Computed values

GGA-PBE gives orthorhombic SrPbSn₂O₆ in Pmm2, No. 25 a formation energy per atom of -1.8 eV/atom.
GGA-PBEsol predicts that orthorhombic Pb₃ZrTi₂O₉ in Pmm2, No. 25 (+0.8% biaxial strain parallel to (001)) has a calculated lowest direct bandgap of 2.334 eV.
TPSS predicts that trigonal CrMoN₂ in P3m1, No. 156 has a density of states within about 0.4 eV of the Fermi energy of 0.518 states/eV per atom.
r²SCAN predicts that monoclinic CSiO₄ in P2₁, No. 4 has a calculated band gap Eg of 7.0 eV.